[the study of a defect (r2SCAN, along one configuration coordinate)] Ba3PtZrSe2S4 in Cc, sodium dopant on a barium site (NaBa): width of the defect's emission band at half its height, at 300 K = 0.39 eV, defect's Huang-Rhys factor = 17.9
[the study of a defect (r2SCAN, along one configuration coordinate)] YAgS2 in R-3m, phosphorus dopant on a sulfur site (PS): width of the defect's emission band at half its height, at 300 K = 0.39 eV, defect's Huang-Rhys factor = 19.1